Computed values

compound & case & method & remark & adsorbate formation energy, averaged over all adsorbates at 8.3/nm², with respect to CH$_{4}$(g), H$_{2}$O(g) and H$_{2}$(g) [eV] & adsorbate formation energy, averaged over all adsorbates at 9.1/nm², with respect to CH$_{4}$(g), H$_{2}$O(g) and H$_{2}$(g) [eV] & adsorbate formation energy, averaged over all adsorbates at 10.8/nm², with respect to CH$_{4}$(g), H$_{2}$O(g) and H$_{2}$(g) [eV] \\
\hline
layer of adsorbed CH$_{3}$O on aluminum-terminated Ni$_{2}$Al$_{3}$ (10-11) & 1.21 nm² cell & optB88-vdW//rev-vdW-DF2 & not checked against measurements; the surface itself rearranges & -0.58 & -0.52 & -0.32 \\